{"compound": "monoclinic In₈Mg₃Ca₃", "space_group": "C2/m, No. 12", "system": "neutral oxygen interstitial (Oᵢ), 28-atom simulation cell, with respect to the elemental phases", "method": "GGA-PBEsol", "defect formation enthalpy ΔH_f [eV]": -4.58}
{"compound": "orthorhombic Ba₃Ge₂Si₂", "space_group": "Immm, No. 71", "system": "neutral native germanium interstitial (Geᵢ), 35-atom simulation cell, with respect to the elemental phases", "method": "r²SCAN", "remark": "doubtful: two programs disagree under PBEsol", "defect formation enthalpy ΔH_f [eV]": 0.82}
{"compound": "rhombohedral ScKSe₂", "space_group": "R3̄m, No. 166", "system": "neutral hydrogen interstitial (Hᵢ), 28-atom simulation cell, with respect to the elemental phases", "method": "GGA-PBEsol", "defect formation enthalpy ΔH_f [eV]": 1.49}
{"compound": "trigonal ordered Sn₀.₂₅Ge₀.₁₂₅Si₀.₆₂₅", "space_group": "P3m1, No. 156", "system": "neutral native silicon interstitial (Siᵢ), 64-atom simulation cell, with respect to the elemental phases", "method": "PET-MAD-S 1.6 (machine-learned potential)", "defect formation enthalpy ΔH_f [eV]": 2.90}
{"compound": "cubic AuHf₃N", "space_group": "Pm3̄m, No. 221", "system": "neutral gold on the hafnium site (AuHf), 40-atom simulation cell, with respect to the elemental phases", "method": "MACE-MPA-0 (machine-learned potential)", "defect formation enthalpy ΔH_f [eV]": 1.62}
{"compound": "tetragonal Al₃CuNi₄", "space_group": "P4/mmm, No. 123", "system": "neutral nickel on the copper site (NiCu), 32-atom simulation cell, with respect to the elemental phases", "method": "HSE", "remark": "doubtful: it includes the strain energy of another functional's geometry", "defect formation enthalpy ΔH_f [eV]": 0.34}
{"compound": "Nb6WZn", "space_group": "I4/mmm", "system": "neutral W vacancy, 32-atom cell, from the pure elements", "method": "MS-PBEl", "remark": "doubtful: it includes the strain energy of another functional's geometry", "defect formation enthalpy ΔH_f [eV]": 2.31}
{"compound": "tetragonal Pt₂IrMn", "space_group": "P4/mmm, No. 123", "system": "neutral manganese on the iridium site (MnIr), 32-atom simulation cell, with respect to the elemental phases", "method": "GGA-PBEsol", "remark": "doubtful: the run may have ended in a false, metastable or unconverged electronic or spin state", "defect formation enthalpy ΔH_f [eV]": -0.10}